Simulation summary

1. non-crystalline SiO2, one Ar atom: PBE0-D3(BJ) on r2SCAN+rVV10 geometries (remark: not checked against measurements; a learned potential made the glass) solution energy at the most stable site (relative to the free gas, negative if bound, median of 5 cells) -0.22 eV